| formula | symmetry | case | theory | remark | formation energy E_f of the defect with charge +2 for a Fermi level at the top of the valence band [eV] | formation energy E_f of the defect with charge +1 for a Fermi level at the top of the valence band [eV] | formation energy E_f of the defect with charge 0 for a Fermi level at the top of the valence band [eV] |
|---|---|---|---|---|---|---|---|
| ZnAs2O4 | P2_1/c, #14 | zinc self-interstitial (Zn(i)), growth conditions giving the lowest defect formation energy | r2SCAN+rVV10 with HSE06 band edges | further charges may be stable | -1.92 | 1.46 | 3.60 |